Relaxed structures from a DFT study of SiH4 adsorbed on Si-terminated NbSi2(10-12) precovered with 5.2 I per nm²

They can include metastable forms and reference structures, such as a clean host or a free molecule. Learned potentials proposed many of the starting structures, and made any amorphous part.

A slab (H4I8Nb27Si61), relaxed in rev-vdW-DF2 with the first 45 atoms held:
100
Lattice="14.3393 0 0 -4.658 10.7008 0 0 0 25" pbc="T T F"
Si 10.837 1.617 6
Si 6.56 2.243 6.037
Si -0.275 5.184 6
Si 9.787 5.81 6.037
Si 2.952 8.751 6
Si -1.325 9.377 6.037
Si 13.782 0.504 6.487
Si 2.67 4.071 6.487
Si 5.897 7.638 6.487
Nb 8.364 0.541 6.881
Si 4.105 1.081 6.863
Nb 11.592 4.108 6.881
Si 7.332 4.648 6.863
Nb 0.479 7.674 6.881
Si 10.559 8.215 6.863
Nb 0.284 2.986 7.313
Nb 3.511 6.553 7.313
Nb 6.738 10.12 7.313
Nb 1.702 0.082 7.744
Nb 4.929 3.648 7.744
Nb 8.156 7.215 7.744
Si 9.119 3.031 7.763
Si -1.993 6.598 7.763
Si 1.234 10.165 7.763
Si 12.238 1.901 8.138
Si 1.126 5.468 8.138
Si 4.353 9.035 8.138
Si 6.803 2.023 8.588
Si 2.526 2.649 8.626
Si 10.03 5.59 8.588
Si 5.753 6.216 8.626
Si -1.082 9.157 8.588
Si 8.981 9.783 8.626
Si 9.748 0.911 9.076
Si -1.364 4.478 9.076
Si 1.863 8.045 9.076
Nb 4.331 0.947 9.47
Si 0.071 1.487 9.451
Nb 7.558 4.514 9.47
Si 3.298 5.054 9.451
Nb 10.785 8.081 9.47
Si 6.525 8.621 9.451
Nb 10.589 3.393 9.901
Nb -0.523 6.96 9.901
Nb 2.704 10.526 9.901
Nb 12.012 0.502 10.288
Si 5.098 3.433 10.322
Nb 0.896 4.061 10.281
Si 8.32 7 10.326
Nb 4.13 7.64 10.286
Si -2.79 10.568 10.324
Si 8.224 2.299 10.704
Si 11.448 5.864 10.707
Si 0.34 9.427 10.707
Si 12.837 3.067 11.148
Si 1.719 6.613 11.112
Si 4.954 10.205 11.149
Si 2.687 2.412 11.24
Si 5.914 5.977 11.237
Si 9.142 9.545 11.241
Si 5.739 1.31 11.745
Si 8.963 4.876 11.749
Si -2.16 8.447 11.742
Nb 0.277 1.387 11.993
Nb 3.505 4.948 11.997
Nb 6.73 8.521 11.993
Si 10.473 1.858 12.176
Si -0.628 5.426 12.18
Si 2.606 8.998 12.185
Nb 3.351 0.209 12.439
Nb 6.58 3.773 12.435
Nb 9.802 7.34 12.443
Nb 8.007 0.816 12.841
Nb 11.232 4.378 12.842
Si 12.274 0.362 12.91
Si 1.143 3.886 12.91
Si 4.415 7.507 12.91
Nb 0.101 7.963 12.862
Si 4.228 2.751 13.104
Si 7.436 6.319 13.112
Si -3.667 9.894 13.112
Si 8.909 3.119 13.515
Si 2.065 6.47 13.512
Si -2.203 6.671 13.512
Si 1.03 10.262 13.516
Si -1.134 2.86 13.737
Si 5.37 10.05 13.736
I 3.171 1.523 15.122
I 6.354 5.075 15.127
I 9.619 8.657 15.114
I 6.945 0.463 15.565
I 10.152 4.03 15.56
I -0.963 7.596 15.589
H 1.855 4.933 15.98
I -0.682 2.246 16.178
I 5.796 9.405 16.171
H 2.916 7.058 16.532
Si 2.484 5.735 17.074
H 3.676 4.999 17.59
H 1.497 5.935 18.171

A slab (H4I8Nb27Si61), relaxed in rev-vdW-DF2 with the first 45 atoms held:
100
Lattice="14.3393 0 0 -4.658 10.7008 0 0 0 25" pbc="T T F"
Si 10.837 1.617 6
Si 6.56 2.243 6.037
Si -0.275 5.184 6
Si 9.787 5.81 6.037
Si 2.952 8.751 6
Si -1.325 9.377 6.037
Si 13.782 0.504 6.487
Si 2.67 4.071 6.487
Si 5.897 7.638 6.487
Nb 8.364 0.541 6.881
Si 4.105 1.081 6.863
Nb 11.592 4.108 6.881
Si 7.332 4.648 6.863
Nb 0.479 7.674 6.881
Si 10.559 8.215 6.863
Nb 0.284 2.986 7.313
Nb 3.511 6.553 7.313
Nb 6.738 10.12 7.313
Nb 1.702 0.082 7.744
Nb 4.929 3.648 7.744
Nb 8.156 7.215 7.744
Si 9.119 3.031 7.763
Si -1.993 6.598 7.763
Si 1.234 10.165 7.763
Si 12.238 1.901 8.138
Si 1.126 5.468 8.138
Si 4.353 9.035 8.138
Si 6.803 2.023 8.588
Si 2.526 2.649 8.626
Si 10.03 5.59 8.588
Si 5.753 6.216 8.626
Si -1.082 9.157 8.588
Si 8.981 9.783 8.626
Si 9.748 0.911 9.076
Si -1.364 4.478 9.076
Si 1.863 8.045 9.076
Nb 4.331 0.947 9.47
Si 0.071 1.487 9.451
Nb 7.558 4.514 9.47
Si 3.298 5.054 9.451
Nb 10.785 8.081 9.47
Si 6.525 8.621 9.451
Nb 10.589 3.393 9.901
Nb -0.523 6.96 9.901
Nb 2.704 10.526 9.901
Nb 12.012 0.502 10.288
Si 5.098 3.432 10.322
Nb 0.896 4.061 10.281
Si 8.321 7 10.326
Nb 4.13 7.64 10.286
Si -2.79 10.568 10.324
Si 8.224 2.299 10.704
Si 11.448 5.864 10.707
Si 0.34 9.427 10.707
Si 12.837 3.068 11.148
Si 1.718 6.613 11.112
Si 4.954 10.206 11.149
Si 2.688 2.412 11.24
Si 5.914 5.977 11.237
Si 9.142 9.545 11.241
Si 5.739 1.311 11.745
Si 8.963 4.877 11.749
Si -2.16 8.447 11.743
Nb 0.277 1.388 11.993
Nb 3.506 4.948 11.997
Nb 6.73 8.522 11.993
Si 10.473 1.858 12.176
Si -0.628 5.426 12.18
Si 2.606 8.998 12.185
Nb 3.351 0.209 12.439
Nb 6.58 3.773 12.435
Nb 9.802 7.34 12.443
Nb 8.007 0.817 12.84
Nb 11.232 4.378 12.842
Si 12.274 0.362 12.909
Si 1.143 3.886 12.91
Si 4.416 7.508 12.91
Nb 0.101 7.963 12.863
Si 4.228 2.752 13.104
Si 7.437 6.32 13.112
Si -3.667 9.895 13.112
Si 8.909 3.118 13.515
Si 2.067 6.471 13.512
Si -2.203 6.671 13.513
Si 1.029 10.263 13.515
Si -1.136 2.858 13.736
Si 5.368 10.049 13.735
I 3.17 1.524 15.122
I 6.354 5.077 15.128
I 9.619 8.658 15.114
I 6.943 0.464 15.564
I 10.151 4.031 15.56
I -0.965 7.596 15.59
H 1.867 4.933 15.969
I -0.683 2.246 16.177
I 5.795 9.405 16.171
H 2.869 7.073 16.563
Si 2.476 5.728 17.079
H 3.688 5.014 17.576
H 1.486 5.877 18.183

A slab (H4I8Nb27Si61), relaxed in rev-vdW-DF2 with the first 45 atoms held:
100
Lattice="14.3393 0 0 -4.658 10.7008 0 0 0 25" pbc="T T F"
Si 10.837 1.617 6
Si 6.56 2.243 6.037
Si -0.275 5.184 6
Si 9.787 5.81 6.037
Si 2.952 8.751 6
Si -1.325 9.377 6.037
Si 13.782 0.504 6.487
Si 2.67 4.071 6.487
Si 5.897 7.638 6.487
Nb 8.364 0.541 6.881
Si 4.105 1.081 6.863
Nb 11.592 4.108 6.881
Si 7.332 4.648 6.863
Nb 0.479 7.674 6.881
Si 10.559 8.215 6.863
Nb 0.284 2.986 7.313
Nb 3.511 6.553 7.313
Nb 6.738 10.12 7.313
Nb 1.702 0.082 7.744
Nb 4.929 3.648 7.744
Nb 8.156 7.215 7.744
Si 9.119 3.031 7.763
Si -1.993 6.598 7.763
Si 1.234 10.165 7.763
Si 12.238 1.901 8.138
Si 1.126 5.468 8.138
Si 4.353 9.035 8.138
Si 6.803 2.023 8.588
Si 2.526 2.649 8.626
Si 10.03 5.59 8.588
Si 5.753 6.216 8.626
Si -1.082 9.157 8.588
Si 8.981 9.783 8.626
Si 9.748 0.911 9.076
Si -1.364 4.478 9.076
Si 1.863 8.045 9.076
Nb 4.331 0.947 9.47
Si 0.071 1.487 9.451
Nb 7.558 4.514 9.47
Si 3.298 5.054 9.451
Nb 10.785 8.081 9.47
Si 6.525 8.621 9.451
Nb 10.589 3.393 9.901
Nb -0.523 6.96 9.901
Nb 2.704 10.526 9.901
Nb 12.008 0.498 10.29
Si 5.093 3.432 10.331
Nb 0.898 4.065 10.285
Si 8.316 7.008 10.33
Nb 4.12 7.64 10.281
Si -2.798 10.554 10.325
Si 8.223 2.298 10.707
Si 11.448 5.86 10.728
Si 0.335 9.431 10.703
Si 12.838 3.058 11.15
Si 1.724 6.632 11.147
Si 4.951 10.207 11.147
Si 2.685 2.408 11.239
Si 5.899 5.975 11.214
Si 9.141 9.549 11.242
Si 5.726 1.315 11.747
Si 8.969 4.865 11.735
Si -2.146 8.431 11.72
Nb 0.276 1.367 11.993
Nb 3.498 4.952 11.998
Nb 6.723 8.516 11.997
Si 10.479 1.844 12.189
Si -0.643 5.42 12.19
Si 2.588 8.985 12.186
Nb 3.331 0.202 12.435
Nb 6.58 3.781 12.447
Nb 9.783 7.334 12.525
Nb 7.995 0.818 12.836
Nb 0.113 7.95 12.831
Si 12.273 0.318 12.912
Si 1.157 3.909 12.903
Nb 11.244 4.364 12.85
Si 4.377 7.466 12.903
Si 4.21 2.751 13.112
Si 7.414 6.32 13.09
Si -3.679 9.861 13.178
Si 8.917 3.113 13.519
Si -2.22 6.686 13.534
Si 1.015 10.256 13.504
Si -1.102 2.869 13.73
Si 2.083 6.434 13.727
Si 5.269 9.956 13.731
H 9.163 6.744 14.211
H -3.997 9.949 14.829
Si 9.598 8.401 14.886
I 3.129 1.51 15.106
I 6.385 5.113 15.123
H 8.288 8.935 15.352
I 6.893 0.498 15.548
I -0.96 7.683 15.54
I 10.175 3.977 15.578
H 10.416 7.977 16.056
I -0.692 2.175 16.153
I 2.5 5.787 16.156
I 5.614 9.346 16.186

A slab (H4I8Nb27Si61), relaxed in rev-vdW-DF2 with the first 45 atoms held:
100
Lattice="14.3393 0 0 -4.658 10.7008 0 0 0 25" pbc="T T F"
Si 10.837 1.617 6
Si 6.56 2.243 6.037
Si -0.275 5.184 6
Si 9.787 5.81 6.037
Si 2.952 8.751 6
Si -1.325 9.377 6.037
Si 13.782 0.504 6.487
Si 2.67 4.071 6.487
Si 5.897 7.638 6.487
Nb 8.364 0.541 6.881
Si 4.105 1.081 6.863
Nb 11.592 4.108 6.881
Si 7.332 4.648 6.863
Nb 0.479 7.674 6.881
Si 10.559 8.215 6.863
Nb 0.284 2.986 7.313
Nb 3.511 6.553 7.313
Nb 6.738 10.12 7.313
Nb 1.702 0.082 7.744
Nb 4.929 3.648 7.744
Nb 8.156 7.215 7.744
Si 9.119 3.031 7.763
Si -1.993 6.598 7.763
Si 1.234 10.165 7.763
Si 12.238 1.901 8.138
Si 1.126 5.468 8.138
Si 4.353 9.035 8.138
Si 6.803 2.023 8.588
Si 2.526 2.649 8.626
Si 10.03 5.59 8.588
Si 5.753 6.216 8.626
Si -1.082 9.157 8.588
Si 8.981 9.783 8.626
Si 9.748 0.911 9.076
Si -1.364 4.478 9.076
Si 1.863 8.045 9.076
Nb 4.331 0.947 9.47
Si 0.071 1.487 9.451
Nb 7.558 4.514 9.47
Si 3.298 5.054 9.451
Nb 10.785 8.081 9.47
Si 6.525 8.621 9.451
Nb 10.589 3.393 9.901
Nb -0.523 6.96 9.901
Nb 2.704 10.526 9.901
Nb 12.012 0.502 10.288
Si 5.098 3.432 10.322
Nb 0.896 4.061 10.281
Si 8.321 7 10.326
Nb 4.13 7.64 10.286
Si -2.79 10.568 10.324
Si 8.224 2.299 10.704
Si 11.448 5.864 10.707
Si 0.34 9.427 10.707
Si 12.837 3.068 11.148
Si 1.718 6.613 11.112
Si 4.954 10.206 11.149
Si 2.688 2.412 11.239
Si 5.914 5.977 11.237
Si 9.142 9.545 11.241
Si 5.738 1.311 11.745
Si 8.963 4.877 11.749
Si -2.16 8.447 11.743
Nb 0.277 1.388 11.993
Nb 3.506 4.948 11.997
Nb 6.731 8.522 11.993
Si 10.474 1.858 12.176
Si -0.628 5.426 12.18
Si 2.606 8.998 12.185
Nb 3.351 0.209 12.439
Nb 6.58 3.773 12.435
Nb 9.802 7.34 12.443
Nb 8.007 0.817 12.84
Nb 11.232 4.378 12.842
Si 12.274 0.362 12.909
Si 1.143 3.886 12.91
Si 4.415 7.507 12.91
Nb 0.101 7.963 12.862
Si 4.228 2.752 13.103
Si 7.436 6.319 13.112
Si -3.667 9.895 13.112
Si 8.909 3.118 13.515
Si 2.065 6.469 13.512
Si -2.203 6.671 13.513
Si 1.029 10.263 13.515
Si -1.135 2.86 13.736
Si 5.369 10.049 13.736
I 3.171 1.524 15.122
I 6.354 5.076 15.128
I 9.618 8.657 15.114
I 6.944 0.463 15.564
I 10.152 4.03 15.56
I -0.965 7.596 15.59
H 1.91 4.947 15.967
I -0.68 2.251 16.178
I 5.796 9.406 16.172
H 2.873 7.101 16.572
Si 2.487 5.754 17.087
H 3.697 5.056 17.611
H 1.472 5.894 18.169

A slab (H4I8Nb27Si61), relaxed in rev-vdW-DF2 with the first 45 atoms held:
100
Lattice="14.3393 0 0 -4.658 10.7008 0 0 0 25" pbc="T T F"
Si 10.837 1.617 6
Si 6.56 2.243 6.037
Si -0.275 5.184 6
Si 9.787 5.81 6.037
Si 2.952 8.751 6
Si -1.325 9.377 6.037
Si 13.782 0.504 6.487
Si 2.67 4.071 6.487
Si 5.897 7.638 6.487
Nb 8.364 0.541 6.881
Si 4.105 1.081 6.863
Nb 11.592 4.108 6.881
Si 7.332 4.648 6.863
Nb 0.479 7.674 6.881
Si 10.559 8.215 6.863
Nb 0.284 2.986 7.313
Nb 3.511 6.553 7.313
Nb 6.738 10.12 7.313
Nb 1.702 0.082 7.744
Nb 4.929 3.648 7.744
Nb 8.156 7.215 7.744
Si 9.119 3.031 7.763
Si -1.993 6.598 7.763
Si 1.234 10.165 7.763
Si 12.238 1.901 8.138
Si 1.126 5.468 8.138
Si 4.353 9.035 8.138
Si 6.803 2.023 8.588
Si 2.526 2.649 8.626
Si 10.03 5.59 8.588
Si 5.753 6.216 8.626
Si -1.082 9.157 8.588
Si 8.981 9.783 8.626
Si 9.748 0.911 9.076
Si -1.364 4.478 9.076
Si 1.863 8.045 9.076
Nb 4.331 0.947 9.47
Si 0.071 1.487 9.451
Nb 7.558 4.514 9.47
Si 3.298 5.054 9.451
Nb 10.785 8.081 9.47
Si 6.525 8.621 9.451
Nb 10.589 3.393 9.901
Nb -0.523 6.96 9.901
Nb 2.704 10.526 9.901
Nb 12.009 0.501 10.29
Si 5.084 3.414 10.324
Nb 0.898 4.075 10.303
Si 8.31 6.995 10.32
Nb 4.126 7.638 10.289
Si -2.803 10.58 10.339
Si 8.226 2.295 10.703
Si 11.449 5.856 10.694
Si 0.343 9.414 10.717
Si 1.735 6.627 11.142
Si 2.705 2.436 11.184
Si 12.843 3.041 11.166
Si 5.911 5.976 11.233
Si 9.111 9.533 11.229
Si 4.945 10.204 11.152
Si 5.755 1.29 11.7
Si 8.947 4.863 11.737
Si -2.11 8.404 11.72
Nb 3.514 4.945 12.011
Nb 6.718 8.519 12.002
Si -0.669 5.428 12.138
Nb 0.315 1.387 12.198
Si 10.469 1.86 12.185
Si 2.58 8.996 12.204
Nb 6.575 3.768 12.414
Nb 9.807 7.311 12.416
Nb 3.324 0.231 12.473
Nb 7.985 0.822 12.835
Nb 11.214 4.393 12.836
Nb 0.139 7.924 12.843
Si 12.236 0.344 12.926
Si 1.181 4.046 12.923
Si 4.394 7.517 12.909
Si -3.671 9.742 13.044
Si 4.223 2.708 13.062
Si 7.442 6.317 13.095
Si 8.893 3.113 13.51
Si -2.197 6.676 13.528
Si 0.958 10.266 13.523
Si 5.32 10.041 13.745
Si -0.995 3.211 13.798
Si 2.187 6.527 13.762
H 0.335 1.432 14.072
H 3.33 0.167 14.34
Si 1.987 1.299 14.46
H 2.396 2.66 14.981
I 6.387 5.105 15.097
I 9.611 8.608 15.106
I 6.77 0.619 15.539
I 10.142 4.007 15.546
I -0.93 7.574 15.561
H 1.573 0.55 15.69
I 2.643 5.969 16.198
I 5.742 9.434 16.181
I -0.615 3.012 16.328

A slab (H4I8Nb27Si61), relaxed in rev-vdW-DF2 with the first 45 atoms held:
100
Lattice="14.3393 0 0 -4.658 10.7008 0 0 0 25" pbc="T T F"
Si 10.837 1.617 6
Si 6.56 2.243 6.037
Si -0.275 5.184 6
Si 9.787 5.81 6.037
Si 2.952 8.751 6
Si -1.325 9.377 6.037
Si 13.782 0.504 6.487
Si 2.67 4.071 6.487
Si 5.897 7.638 6.487
Nb 8.364 0.541 6.881
Si 4.105 1.081 6.863
Nb 11.592 4.108 6.881
Si 7.332 4.648 6.863
Nb 0.479 7.674 6.881
Si 10.559 8.215 6.863
Nb 0.284 2.986 7.313
Nb 3.511 6.553 7.313
Nb 6.738 10.12 7.313
Nb 1.702 0.082 7.744
Nb 4.929 3.648 7.744
Nb 8.156 7.215 7.744
Si 9.119 3.031 7.763
Si -1.993 6.598 7.763
Si 1.234 10.165 7.763
Si 12.238 1.901 8.138
Si 1.126 5.468 8.138
Si 4.353 9.035 8.138
Si 6.803 2.023 8.588
Si 2.526 2.649 8.626
Si 10.03 5.59 8.588
Si 5.753 6.216 8.626
Si -1.082 9.157 8.588
Si 8.981 9.783 8.626
Si 9.748 0.911 9.076
Si -1.364 4.478 9.076
Si 1.863 8.045 9.076
Nb 4.331 0.947 9.47
Si 0.071 1.487 9.451
Nb 7.558 4.514 9.47
Si 3.298 5.054 9.451
Nb 10.785 8.081 9.47
Si 6.525 8.621 9.451
Nb 10.589 3.393 9.901
Nb -0.523 6.96 9.901
Nb 2.704 10.526 9.901
Nb 12.008 0.491 10.28
Si 5.095 3.438 10.333
Nb 0.9 4.072 10.305
Si 8.324 6.994 10.326
Nb 4.128 7.634 10.301
Si -2.79 10.565 10.32
Si 8.23 2.294 10.706
Si 11.442 5.867 10.704
Si 0.339 9.43 10.695
Si 12.832 3.047 11.138
Si 1.749 6.659 11.123
Si 4.952 10.191 11.142
Si 2.676 2.421 11.248
Si 9.154 9.546 11.234
Si 5.905 5.978 11.253
Si 5.789 1.275 11.7
Si 8.996 4.87 11.733
Si -2.164 8.452 11.74
Nb 0.275 1.378 11.984
Nb 6.759 8.532 11.984
Nb 3.514 4.97 12.134
Si -0.673 5.406 12.124
Si 10.495 1.829 12.163
Si 2.598 8.958 12.188
Nb 3.363 0.209 12.414
Nb 6.608 3.764 12.426
Nb 9.81 7.345 12.437
Nb 8.024 0.801 12.842
Nb 11.249 4.364 12.841
Nb 0.08 7.96 12.823
Si 12.27 0.307 12.902
Si 1.066 3.776 12.949
Si 4.44 7.529 12.909
Si 4.296 2.668 13.045
Si 7.469 6.31 13.061
Si -3.658 9.901 13.11
Si 8.953 3.095 13.496
Si 1.564 6.053 13.527
Si -2.199 6.674 13.501
Si 1.044 10.243 13.493
Si 13.087 2.699 13.722
Si 5.325 9.968 13.723
H 3.849 4.647 14.083
I 3.203 1.525 15.107
I 9.65 8.662 15.116
I 6.571 4.95 15.183
H 2.093 5.903 15.211
Si 3.659 5.601 15.317
I 6.954 0.425 15.559
I 10.214 3.979 15.567
I -0.929 7.555 15.586
H 4.161 6.952 15.688
I -0.715 2.147 16.165
I 5.826 9.416 16.181
H 3.612 4.625 16.455

A slab (I8Nb27Si60), relaxed in rev-vdW-DF2 with the first 45 atoms held:
95
Lattice="14.3393 0 0 -4.658 10.7008 0 0 0 25" pbc="T T F"
Si 10.837 1.617 6
Si 6.56 2.243 6.037
Si -0.275 5.184 6
Si 9.787 5.81 6.037
Si 2.952 8.751 6
Si -1.325 9.377 6.037
Si 13.782 0.504 6.487
Si 2.67 4.071 6.487
Si 5.897 7.638 6.487
Nb 8.364 0.541 6.881
Si 4.105 1.081 6.863
Nb 11.592 4.108 6.881
Si 7.332 4.648 6.863
Nb 0.479 7.674 6.881
Si 10.559 8.215 6.863
Nb 0.284 2.986 7.313
Nb 3.511 6.553 7.313
Nb 6.738 10.12 7.313
Nb 1.702 0.082 7.744
Nb 4.929 3.648 7.744
Nb 8.156 7.215 7.744
Si 9.119 3.031 7.763
Si -1.993 6.598 7.763
Si 1.234 10.165 7.763
Si 12.238 1.901 8.138
Si 1.126 5.468 8.138
Si 4.353 9.035 8.138
Si 6.803 2.023 8.588
Si 2.526 2.649 8.626
Si 10.03 5.59 8.588
Si 5.753 6.216 8.626
Si -1.082 9.157 8.588
Si 8.981 9.783 8.626
Si 9.748 0.911 9.076
Si -1.364 4.478 9.076
Si 1.863 8.045 9.076
Nb 4.331 0.947 9.47
Si 0.071 1.487 9.451
Nb 7.558 4.514 9.47
Si 3.298 5.054 9.451
Nb 10.785 8.081 9.47
Si 6.525 8.621 9.451
Nb 10.589 3.393 9.901
Nb -0.523 6.96 9.901
Nb 2.704 10.526 9.901
Nb 12.01 0.5 10.289
Si 5.093 3.435 10.329
Nb 0.901 4.072 10.292
Si 8.313 7.002 10.312
Nb 4.126 7.632 10.286
Si -2.802 10.555 10.319
Si 8.226 2.297 10.708
Si 11.453 5.862 10.704
Si 0.335 9.43 10.706
Si 2.685 2.411 11.24
Si 12.845 3.057 11.155
Si 1.718 6.641 11.156
Si 9.169 9.57 11.226
Si 4.955 10.194 11.153
Si 5.921 5.986 11.263
Si -2.167 8.479 11.726
Si 5.725 1.309 11.756
Si 8.95 4.88 11.763
Nb 0.293 1.361 12.029
Nb 3.498 4.963 11.999
Nb 6.75 8.521 12.002
Si 10.48 1.857 12.174
Si -0.668 5.442 12.203
Si 2.583 8.988 12.182
Nb 3.322 0.207 12.431
Nb 6.579 3.77 12.446
Nb 9.809 7.349 12.38
Nb 8.007 0.809 12.839
Nb 11.231 4.384 12.843
Nb 0.099 7.959 12.841
Si 12.3 0.365 12.914
Si 1.155 3.957 12.91
Si 4.394 7.495 12.911
Si 4.212 2.76 13.102
Si 7.461 6.339 13.138
Si -3.788 9.752 13.217
Si 8.915 3.107 13.52
Si -2.268 6.739 13.529
Si 1.017 10.249 13.517
Si -1.072 2.944 13.737
Si 2.096 6.469 13.74
Si 5.428 10.101 13.746
I 3.152 1.53 15.099
I 6.386 5.051 15.121
I 6.956 0.414 15.562
I 10.178 3.979 15.567
I -1.045 7.713 15.557
I 5.961 9.461 16.142
I -0.626 2.313 16.16
I 2.535 5.861 16.171
